- tetragonal lanthanum cobalt antimonide LaCoSb₂ (P4/nmm), (100) face, 10.9 Å thick film: PBEsol workfunction 3.90 eV
- LaTeSe2O (P4/nmm), (100) surface, 6.2 Å film: r2SCAN workfunction 4.70 eV
- hexagonal intermetallic BaAuSn (P6₃/mmc), (112̄0) face, 9.4 Å thick film: HSE06 workfunction 3.51 eV
- B20 manganese silicide, (001) face, 6.7 Å thick film: r2SCAN (remark: doubtful) workfunction 4.45 eV